DFT results

optPBE-vdW run on tetragonal intermetallic Y3Pt12Ga (P4/mmm), neutral interstitial H atom, 32-site supercell finished: density of states within about 0.4 eV of the Fermi energy = 0.570 states/eV per atom
r²SCAN+rVV10 run on cubic intermetallic ScPt7 (Fm-3m), Ni-on-Pt substitution (next to 10 Pt and 2 Sc), 1-in-28 replacement finished: density of states within about 0.4 eV of the Fermi energy = 0.912 states/eV per atom